Calculated properties

crystal, space group, case, theory, result
Al5N3As2, "C2, monoclinic", -, HSE06, V/N 14.2 Å³/atom
intermetallic MgAgBi, -, "film, in (110) orientation,, film thickness ~12 Å", optB88-vdW, electronic density of states near the Fermi level (within about 0.2 eV) 0.218 states/eV per atom